First-principles data

compound & symmetry & system & measured & method & remark & ΔH$_f$ [eV/atom] \\
\hline
Ga$_4$AlAs$_5$ & Imm2 & - & - & PBE & doubtful: it includes the strain energy of another functional's geometry & -0.36 \\
TiO$_2$ (titania) & Pnma & - & TiO2 (phase not stated): formation enthalpy = -944.7 kJ/mol, or -3.264 eV/atom (298 K) & PBE & - & -3.02 \\
AlGaN$_2$ & P$\bar{4}$m2 & - & - & PBEsol & - & -1.01 \\
Au$_2$As$_3$ & C2/m & - & - & PET-OMat-S (machine-learned potential) & - & -0.03 \\
Mg$_2$Zn$_2$STe$_3$ & Pmm2 & - & - & PBEsol & - & -0.69 \\
SnSb2Te4 & R-3m & sheet, 1 layer & - & PET-OMAD-S (machine-learned potential) & doubtful: it includes the strain energy of another functional's geometry & -0.14 \\
CaMg2I6 & C2/m & - & - & LDA & doubtful: it includes the strain energy of another functional's geometry & -1.62 \\
GeSi$_3$C & Cm & - & - & SevenNet-l3i5 (machine-learned potential) & doubtful: it relaxed to a cell whose proportions differ from the given one's by over 8% & 0.24 \\